According to r2SCAN+rVV10, a free-standing (010) slab of monoclinic (P21/c) Hf$_{0.5}$Zr$_{0.5}$O$_2$ with 6 cation layers (hafnium planes alternating with zirconium planes, each surface having 2 oxygen atom(s) per 27 Å² cell replaced with 2 fluorine atoms apiece) (remark: not checked against measurements; the k-mesh can miss a band edge) has a surface ionization potential on the side where the vacuum level lies higher of 9.11 eV, an ionization energy (IE) on the side with the lower vacuum energy of 8.28 eV, an EA (higher-vacuum-level surface) of 4.68 eV and an electron affinity relative to the lower of the film's two vacuum levels of 3.86 eV.